Calculated properties

alpha-quartz SiO₂ in P3₂21, C interstitial (Cᵢ), total magnetic moment 0 μB for q = 0 and 1 μB for q = -1 by HISS (remark: one vibration describes it poorly; such values missed their lab check) => Huang–Rhys factor for lattice relaxation after the charge-state change -1 → 0, evaluated in charge state 0 87, effective phonon energy at charge 0, 0/-1 configuration coordinate 24 meV, Huang–Rhys factor for lattice relaxation after the charge-state change 0 → -1, evaluated in charge state -1 42, effective phonon energy at charge -1, 0/-1 configuration coordinate 36 meV, luminescence band width at 0 K for capture of an electron by the defect with charge 0 0.55 eV, photoluminescence linewidth at 0 K for recombination of a valence-band hole with the defect in charge state -1 0.63 eV
β-Si3N4 in P63/m, B on Si's site next to interstitial H, net spin 0 μB at charge 0 and 1 μB at charge -1, in a metastable form at charge -1 by HSE06 (remark: it has rearranged away from the named sites; one charge is never the lowest (negative U); one vibration describes it poorly; from an extrapolated curve; such values missed their lab check) => Huang–Rhys factor for lattice relaxation after the charge-state change 0 → -1, evaluated in charge state -1 9.5
diamond cubic Si in Fd-3m, Pd on Si's site next to interstitial H, net spin 1 μB at charge 0 and 0 μB at charge -1 by DD-r²SCAN (remark: the spin is unsure; one vibration describes it poorly; such values missed their lab check) => Huang–Rhys factor for lattice relaxation after the charge-state change -1 → 0, evaluated in charge state 0 5.6, effective phonon energy at charge 0, 0/-1 configuration coordinate 29 meV, Huang–Rhys factor for lattice relaxation after the charge-state change 0 → -1, evaluated in charge state -1 7.8, effective phonon energy at charge -1, 0/-1 configuration coordinate 23 meV, luminescence band width at 0 K for capture of an electron by the defect with charge 0 0.10 eV, photoluminescence linewidth at 0 K for recombination of a valence-band hole with the defect in charge state -1 0.04 eV
4H-SiC in P6₃mc, Ag interstitial (Agᵢ), total magnetic moment 0 μB for q = +1 and 1 μB for q = 0 by HSE06 (remark: one charge is never the lowest (negative U); one vibration describes it poorly; from an extrapolated curve; such values missed their lab check) => Huang–Rhys factor for lattice relaxation after the charge-state change +1 → 0, evaluated in charge state 0 60
monoclinic HfO₂ in P2₁/c, O self-interstitial (Oᵢ), total magnetic moment 0 μB for q = 0 and 1 μB for q = -1 by r²SCAN (remark: a lower electronic state was found; one charge is never the lowest (negative U); one vibration describes it poorly; from an extrapolated curve; such values missed their lab check) => Huang–Rhys factor for lattice relaxation after the charge-state change 0 → -1, evaluated in charge state -1 130
InGaZnO₄ in P2/m, vacant O site (Va_O), cation-ordered structure, O site coordinated by 3 In + 1 Zn, average distance 2.12 Å, total magnetic moment 1 μB for q = +1 and 0 μB for q = 0, metastable configuration for q = 0 by r²SCAN (remark: one charge is never the lowest (negative U); one vibration describes it poorly; such values missed their lab check) => Huang–Rhys factor for lattice relaxation after the charge-state change 0 → +1, evaluated in charge state +1 50, effective phonon energy at charge +1, +1/0 configuration coordinate 18 meV, Huang–Rhys factor for lattice relaxation after the charge-state change +1 → 0, evaluated in charge state 0 33, effective phonon energy at charge 0, +1/0 configuration coordinate 17 meV
monoclinic ZrO₂, Te substituting for O (Te_O), at the O site with 3 Zr neighbors (average distance 2.09 Å), spin moment 0 μB in the +8 charge state and 1 μB in the +7 charge state by DD-r²SCAN (remark: it has rearranged away from the named sites; one charge is never the lowest (negative U); an unsure charge correction; one vibration describes it poorly; such values missed their lab check) => Huang–Rhys factor for lattice relaxation after the charge-state change +7 → +8, evaluated in charge state +8 61, effective phonon energy at charge +8, +8/+7 configuration coordinate 34 meV, Huang–Rhys factor for lattice relaxation after the charge-state change +8 → +7, evaluated in charge state +7 75, effective phonon energy at charge +7, +8/+7 configuration coordinate 29 meV, luminescence band width at 0 K for capture of an electron by the defect with charge +8 0.40 eV
monoclinic Ga₂O₃, C substituting for O (C_O), at the O site with 3 Ga neighbors (average distance 1.87 Å), spin moment 0 μB in the 0 charge state and 1 μB in the -1 charge state by r²SCAN (remark: one vibration describes it poorly; such values missed their lab check) => Huang–Rhys factor for lattice relaxation after the charge-state change -1 → 0, evaluated in charge state 0 21, effective phonon energy at charge 0, 0/-1 configuration coordinate 63 meV, effective phonon energy at charge -1, 0/-1 configuration coordinate 35 meV
corundum (Al₂O₃), S substituting for O (S_O), μ_tot(q = +3) = 1 μB, μ_tot(q = +2) = 0 μB, q = +2 in a metastable atomic configuration by r²SCAN (remark: it has rearranged away from the named sites; one charge is never the lowest (negative U); one vibration describes it poorly; such values missed their lab check) => Huang–Rhys factor for lattice relaxation after the charge-state change +2 → +3, evaluated in charge state +3 46, effective phonon energy at charge +3, +3/+2 configuration coordinate 26 meV, Huang–Rhys factor for lattice relaxation after the charge-state change +3 → +2, evaluated in charge state +2 73, effective phonon energy at charge +2, +3/+2 configuration coordinate 34 meV, luminescence band width at 0 K for capture of an electron by the defect with charge +3 0.65 eV